Q: What does r²SCAN give for Mg2Ni3P (R-3m)?
A: The hexagonal lattice constant a is 4.932 Å and the lattice parameter c (hexagonal setting) is 10.768 Å.

Task: estimate the r²SCAN result for Al₂O₃ (aluminium oxide) (R-3c) (corundum-type, under uniaxial compressive stress along [0001]).
Answer: length of the most stretched Al–O bond at 22% compressive strain 1.846 Å

Q: What does PBEsol + Boltzmann transport with a constant mean free path give for Hf₂Be₁₇ (R-3m) (r2SCAN lattice parameters and atomic positions) (remark: the same calculation in r2SCAN missed its lab check)?
A: The 1/(e·abs(mean RH)) at 295 K is 2.74 ×10²² cm⁻³ and the μH(295 K) per nm of mean free path is 1.25 cm² V⁻¹ s⁻¹.

Q: What does r2SCAN+rVV10 give for (cyclopentadienyl)tris(dimethylamido)hafnium adsorbed on a full inhibitor layer of HCOOH (bound by HCOOH → CHO2* + ½ H2; 7.4 per nm²) on bare W(110) (1.48 nm² cell)?
A: The d_min(Hf_molecule–O_inhibitor) is 2.36 Å, the height of the precursor's Hf relative to the undisturbed layer's topmost non-H atom is 2.2 Å and the Bader charge of the adsorbate is 0.07 e.

Task: estimate the r2SCAN+rVV10//rev-vdW-DF2 result for the reaction O2* → 2 O* on Ru(0001) precovered with 2.9 tmm per nm² (1.02 nm² cell, tmm: trimethylenemethane) (remark: the same calculation in rev-vdW-DF2 missed its lab check on clean surfaces' barriers; any barrier to entering the layer is left out; no saddle, as the path falls straight to the products; the top lies below the separated reactants or products).
Answer: E_max of the proposed path vs. gas-phase reactant -2.35 eV

Task: estimate the r²SCAN result for the Ta-on-Al substitutional defect at a CsCl-type NiAl Σ5 (310)[001] symmetric tilt CSL boundary (solute concentration per unit boundary area: 1.29 nm⁻²).
Answer: shortest Ta-Ni contact 2.46 Å, shortest Ta-Al contact 2.87 Å and change in grain boundary normal expansion with respect to the clean boundary 0.01 Å

Q: What does PBEsol on r2SCAN+rVV10 geometries give for a free-standing rutile (P42/mnm) GeO₂(100) slab with 4 cation layers (uncovered surfaces) (remark: not checked against measurements)?
A: The γ_surf (mean of both faces) is 1.03 J/m2, the relative energy E_rel (bulk P42/mnm rutile = 0) is 408.3 meV per cation and the magnitude of the vacuum-level step across the film is 0.00 eV.

Q: What does B2GP-PLYP-D3(BJ)//ωB97X-D3(BJ) give for the gas-phase dissociative electron attachment e⁻ + BMe(PH3) → B(PH3)⁻ + CH3 (remark: not checked against measurements; a ground state's spin is unsure)?
A: The thermochemical onset at 0 K is 2.98 eV.